| compound | symmetry | system | method | remark | result |
|---|---|---|---|---|---|
| substitutional N at the O site in amorphous InGaZnO4 | - | original O-site coordination: 1 Zn + 3 In at 1.91, 2.09, 2.18 and 2.27 Å, respectively | DD-PBE0 | a learned potential made the glass; not checked against measurements, and a related check on crystals missed; one site in one model | transition level below conduction band (+1/-1) 1.91 eV; transition level above valence band (+1/-1) 1.69 eV |
| TiSi2O6 glass | - | reaction Ti-O + H2O → Ti-OH + H-O of one molecule with one Ti-O bond, one site chosen for a low-lying TS, d(Ti–O) = 1.75 Å, ∠Ti–O–Ti = 99°, 4 O on the attacked Ti, 2 Ti on the leaving O | r2SCAN on r2SCAN+rVV10 geometries | not checked against measurements; a learned potential made the glass; other bonds change too; the search is unsure in glasses with a metal; counted from a lower form of the glass | energy of the molecule beside the bond before it reacts (relative to the free gas and the empty glass) -1.14 eV |
| low-cristobalite SiO2(101) (single-silanol coverage: 4.9 nm⁻²) | - | band of the O-H stretch of OH bonded to Hf (the 2nd highest in wavenumber of 3 such; one mode per cell) at the reacting site before the step Hf-O-H* + SiCl4 → Hf-O-SiCl3* + HCl (earlier: HfCl4 binds at O-H and loses Cl as HCl, then H2O replaces the grafted group's Cl with OH, releasing HCl (three times)), computational cell 1.6 nm² in area | r2SCAN+rVV10 | not checked against measurements | infrared intensity (per cell, field normal to the surface) 0.3 km/mol |
| adlayer of Cp on Si-terminated ZrSi2(021) (axes c < a < b) | - | slab area 0.92 × 10⁻¹⁴ cm² per cell | rev-vdW-DF2 | not checked against measurements | mean formation energy per adsorbate (1.1 per nm², against CH4(g) and H2(g)) 5.03 eV; mean formation energy per adsorbate (2.2 per nm², against CH4(g) and H2(g)) 5.19 eV; mean formation energy per adsorbate (3.3 per nm², against CH4(g) and H2(g)) 5.46 eV; mean formation energy per adsorbate (4.4 per nm², against CH4(g) and H2(g)) 5.64 eV |
| symmetric tilt grain boundary on the (116) plane about the [1-10] axis in MoSi2 (C11b structure) | - | - | r2SCAN | - | radius of the largest interstitial hole, to the nearest nucleus 1.92 Å |
| the reaction cyclo[CH2CHCHCHCHCH]* → C6H6* + H* on Mo(111) | - | - | r2SCAN+rVV10//rev-vdW-DF2 | not checked against measurements | reaction energy (each species adsorbed separately) -0.73 eV |
| hexagonal gallium nitride (GaN) | #186 | As replacing N at a screw-type threading dislocation with a c-type Burgers vector, screw dislocation, b = [0001], line parallel to b, lowest-energy core configuration found, 1 defect per 10.4 Å of dislocation length | dielectric-dependent r2SCAN hybrid on r2SCAN geometries | the same calculation in r2SCAN missed its lab check in Si | binding energy to the dislocation (positive if they attract, Fermi level at mid-gap, charge +2 at the core and 0 in the bulk) 3.46 eV |
| amorphous Si2N2O (1.7 NH2/nm², 3.4 OH/nm², 3.4 NH/nm²) | - | tricarbonyl(trimethylenemethane)ruthenium adsorbed, 1.18 nm² of surface per supercell | HSE06-D3(BJ)//r2SCAN+rVV10 | not checked against measurements; one patch of a glass that a learned potential made; the slab has a lower form | molecular adsorption energy (negative if bound) -0.79 eV |
| amorphous In-Ga-Zn-O (In:Ga:Zn = 5:1:3) | - | O atom (bonded to 3 In; 3.27 Å from the defect) at an O vacancy (charge 0; the missing O was bonded to 3 In and 1 Zn; nearest metals In at 1.7 Å, In at 1.8 Å, In at 2.7 Å, Zn at 2.7 Å and In at 3.6 Å) | HSE06 on r2SCAN geometries | such values missed their lab check; a learned potential made the glass | quadrupole coupling C_Q of ¹⁷O 4.87 MHz |
| rupture of the Ge–H bond in GeH2(GeH3)-H (a cluster representing germanium) on reaction with OH⁻ in aqueous medium | - | direct reaction in 1 M etchant without forming an adduct, 3 extra explicit solvent waters | r2SCAN-D4/SMD//B3LYP-D4 | this method missed its lab check; the change with temperature is unreliable; rough, as its top isn't a saddle; ωB97M-V's barriers for Ge and SiGe are far above those from measured etch rates | log10 of the Eyring rate per bond in s⁻¹ (80 °C, 1 mol/L of etchant) -7.3 |
| wurtzite AlN with Mg on 12.5% of the cation sites and Zr on 12.5% of the cation sites, with the dopants confined to every second basal plane | - | stress-free, Al36Mg6Zr6N48 cell | LDA | - | static permittivity perpendicular to c (at fixed strain) 9.55; static permittivity along c (at fixed strain) 11.46 |
| amorphous In-Ga-Zn-O (In:Ga:Zn = 1:1:4) | - | In atom (bonded to 5 O; 3.79 Å from the defect) at an O vacancy holding one H (charge -1; as H on metal; the missing O was bonded to 2 Ga and 1 Zn; nearest metals Ga at 1.8 Å, Zn at 1.9 Å, Ga at 2.7 Å, Ga at 3.1 Å and Ga at 3.4 Å) | HSE06 on r2SCAN geometries | such values missed their lab check, which had only other elements; a learned potential made the glass; it may ionize in a larger cell; metals trap two of the electrons, and in HSE06 such forms are almost never as stable as charge +1 | quadrupole coupling C_Q of ¹¹⁵In 224 MHz |
| gaseous Ta(NtBu)F2 | - | name: (tert-butylimido)difluorotantalum | ωB97M-V//ωB97X-D3(BJ) | not checked against measurements | vertical ionization energy 8.35 eV; adiabatic ionization energy 7.89 eV; vertical electron affinity 1.41 eV; adiabatic electron affinity 1.46 eV; anion vertical detachment energy 1.53 eV |
| the reaction Ru(cymene)(chd)* → Ru(cyclo[C(CH(CH3)2)CHCHC(CH2)CHCH])(chd)* + H* on Ru(0001) | - | chd: 1,3-cyclohexadiene, cymene: p-cymene | rev-vdW-DF2 | - | C-H distance in the transition state (breaking bond) 1.42 Å; magnitude of the transition state's imaginary frequency (rigid slab) 815 cm-1; net Bader charge on the adsorbate in the transition state -0.18 e; zero-point correction to the forward barrier -0.12 eV |
| TS2 for In–Sb bond cleavage in InCl2(H2O)-SbH2 (InSb cluster model) by aqueous OH⁻ | - | 3 further explicit waters, etchant at 1 mol/L, hydrolysis; at this point: H transfer | ωB97M-V/SMD//B3LYP-D4 | - | In-Sb Wiberg bond order (bond to the leaving group) 0.04; intrinsic atomic orbital charge on the central In 1.32 e; intrinsic atomic orbital charge on the leaving Sb -0.19 e |
| three-Ga-backed N dangling-bond trap near the SiO2-on-GaN(1-100) interface | - | 0.8 Å into the GaN from interface 1, total charge 0, reaction: N• + H2 → N-H + H | RPBE | one path at one site in one model; the products have a lower arrangement; not checked against measurements | reverse barrier 0.37 eV; reaction energy (final less initial state) -0.35 eV |
| HF adsorbed on hydroxylated monoclinic HfO2(001), with 7.6 bridging OH per nm² | - | coverage 0.95 per nm², intact | RPA+rSE@PBEsol//r2SCAN+rVV10 | not checked against measurements; at best metastable, as a reacted form is lower in r2SCAN+rVV10 | adsorption energy (negative if bound) -0.73 eV |
| c-silicon | - | N at a substitutional site | DD-RSH-CAM | this method missed its lab check | highest stable charge 1 e; lowest stable charge -1 e |
| CH3N_ads on tungsten (110) | - | - | rev-vdW-DF2 | - | net Bader charge on the adsorbate -0.93 e; work function change on adsorption (one adsorbate per 1.14 nm²) -0.33 eV; highest harmonic wavenumber of the adsorbate 2981 cm-1 |
| Al at the Σ9 (114)[1-10] symmetric tilt grain boundary in fcc Cu | - | substituting for Cu, 3.69 solute atoms per nm² | r2SCAN | a lower structure may exist | shortest Al-Al distance 2.53 Å; shortest Al-Cu distance 2.65 Å; expansion normal to the boundary, relative to the clean one 0.04 Å |
| bixbyite In2O3 | Ia-3 | Sn on In's site, in its lowest form at each charge | HSE06 | not checked against measurements | lowest principal value of the elastic dipole (positive if it expands the crystal) (charge +1, Fermi level at the valence band top) -2.8 eV; middle principal value of the elastic dipole (positive if it expands the crystal) (charge +1, Fermi level at the valence band top) -2.8 eV; highest principal value of the elastic dipole (positive if it expands the crystal) (charge +1, Fermi level at the valence band top) -0.7 eV |
| gas-phase reaction S(OH)2 → S(OH) + OH | - | - | PBE0-D3(BJ) | - | S-O distance to the leaving ligand in the reactant 1.637 Å; total Wiberg-Mayer bond order to the leaving ligand 0.92; relaxed force constant of the bond that breaks 420 N/m; Bader charge on the leaving ligand in the reactant -0.56 e; electronic dissociation energy to unrelaxed fragments 318 kJ/mol |
| tetragonal niobium trialuminide (NbAl3) | #139 | one O atom captured by the Nb monovacancy, O coordination: 4 Al, incl. E_f(V_Nb) vs. elemental Nb, O source: O2 gas | r2SCAN | not checked against measurements | solution energy (without zero-point energy) -0.74 eV; solution energy (with zero-point energy) -0.73 eV |
| interstitial H in amorphous In-Ga-Zn oxide (In:Ga:Zn = 1:2:1) | - | charge +1, as a hydroxyl whose O is bonded to Ga at 1.95 Å, Zn at 1.97 Å, with the next O 1.73 Å from H | r2SCAN | a learned potential made the glass; this method's wavenumbers just missed their lab check | harmonic O-H stretch wavenumber 3160 cm-1; O-H bond length 0.990 Å; Bader charge of H 0.61 e |